Simulation summary

With LDA, we obtain for Se<sub>4</sub>SnTi (P2/c) a volume of 22.7 Å³ per atom.
Calculations on FrLuS<sub>2</sub> (P6<sub>3</sub>/mmc) with PBEsol yield a volume of 27.4 Å³ per atom.
With r²SCAN+D3(BJ), we obtain for SZr<sub>2</sub> (P-3m1) a volume of 20.0 Å³ per atom.
Calculations on IrMo<sub>6</sub>Nb<sub>8</sub>Ru (Fmmm) with PBEsol yield a volume of 16.1 Å³ per atom.
With r²SCAN+D3(BJ), we obtain for HfZrTa2Se8 (C2/m) a volume of 23.5 Å³ per atom.
With PET-MAD-S 1.6 (machine-learned potential), we obtain for ZnCsBr3 (#12) a volume of 36.3 Å³ per atom.
Calculations on AlLaOSe<sub>2</sub> (C2/m) with MACE-MPA-0 (machine-learned potential) yield a volume of 19.3 Å³ per atom.
With PBEsol, we obtain for Mg<sub>3</sub>Se<sub>3</sub>TeZn (Pm) a volume of 26.7 Å³ per atom.
Calculations on AuC<sub>2</sub>Na (P4/mmm) with LDA yield a volume of 16.7 Å³ per atom.
With r2SCAN, we obtain for N<sub>4</sub>OSc<sub>6</sub> (C2/m) a volume of 12.4 Å³ per atom.
With PBEsol, we obtain for AsHRb<sub>2</sub>Zn (P2<sub>1</sub>/m) a volume of 27.7 Å³ per atom.
Calculations on O<sub>4</sub>SnZr (I-4m2) with MACE-MPA-0 (machine-learned potential) yield a volume of 14.7 Å³ per atom.
With r2SCAN, we obtain for Al<sub>2</sub>In<sub>2</sub>N<sub>3</sub>P (Cmm2) a volume of 15.0 Å³ per atom.
Calculations on P<sub>11</sub>Pt<sub>8</sub>SbSr<sub>2</sub> (P1) with PET-OMat-S (machine-learned potential) yield a volume of 18.3 Å³ per atom.
Calculations on CoCuNi<sub>2</sub>Pt (C2) with EAM (force field) yield a volume of 11.5 Å³ per atom.
Calculations on AsBi<sub>2</sub>O<sub>10</sub>PPb<sub>2</sub> (P1) with PBEsol yield a volume of 15.6 Å³ per atom.
Calculations on Ni<sub>3</sub>PdPt<sub>4</sub>Sn<sub>4</sub> (Cm) with r2SCAN yield a volume of 16.5 Å³ per atom.
With GFN1-xTB (tight binding), we obtain for Mo<sub>3</sub>S<sub>6</sub>Se<sub>4</sub>W<sub>2</sub> (Cm) a volume of 18.0 Å³ per atom.
With PET-OMat-S (machine-learned potential), we obtain for CdCu<sub>2</sub>S<sub>2</sub>SiTe<sub>2</sub> (Fmm2) a volume of 23.8 Å³ per atom.
Calculations on Hg<sub>3</sub>S<sub>4</sub>Sn (I-42m) with PET-OMat-S (machine-learned potential) yield a volume of 28.7 Å³ per atom.
Calculations on I<sub>2</sub>O<sub>2</sub>Sr<sub>2</sub>Zn (I4/mmm) with rVV10 yield a volume of 23.9 Å³ per atom.
Calculations on Al<sub>3</sub>RhS<sub>6</sub> (R-3) with r2SCAN yield a volume of 17.5 Å³ per atom.
With PBEsol, we obtain for GeIrTi (P-62m) a volume of 15.0 Å³ per atom.
With r2SCAN, we obtain for SnCd4SeTe4 (Fmmm) a volume of 27.9 Å³ per atom.